First-principles data

Pd5PtCu4 (P2/m) | MS1 | density of electronic states g(E) within roughly 0.4 eV on either side of the Fermi level 0.830 states/eV per atom
Ta2TiC3 (Pmmm), neutral missing carbon atom (V_C) (site 1 of 4), 48-atom cell | PBEsol | density of electronic states g(E) within roughly 0.4 eV on either side of the Fermi level 0.305 states/eV per atom
SnSi6C (P3m1), antimony substitutional on tin (Sb_Sn), 1 in 4 | PBEsol | density of electronic states g(E) within roughly 0.4 eV on either side of the Fermi level 0.163 states/eV per atom
V2MoCr (Fm-3m), manganese substitutional on molybdenum (Mn_Mo), 1 in 8 | r²SCAN | density of electronic states g(E) within roughly 0.4 eV on either side of the Fermi level 0.927 states/eV per atom
La5Pb3C (P63/mcm), phosphorus substitutional on carbon (P_C), 1 in 4 | HSE06 | density of electronic states g(E) within roughly 0.4 eV on either side of the Fermi level 0.583 states/eV per atom
Pt2SnBi (P-6m2), neutral antisite bismuth on the platinum sublattice (Bi_Pt), 32-atom cell | PBEsol | density of electronic states g(E) within roughly 0.4 eV on either side of the Fermi level 0.431 states/eV per atom
NbPt12Zn3 (P4/mmm), aluminum substitutional on platinum (Al_Pt) (site 1 of 5), 1 in 24 | PBEsol | density of electronic states g(E) within roughly 0.4 eV on either side of the Fermi level 0.641 states/eV per atom
Ta3V8Au (P3m1), scandium substitutional on tantalum (Sc_Ta) (next to 3 Au, 1 Ta and 12 V), 11.1% Sc | r²SCAN | density of electronic states g(E) within roughly 0.4 eV on either side of the Fermi level 0.941 states/eV per atom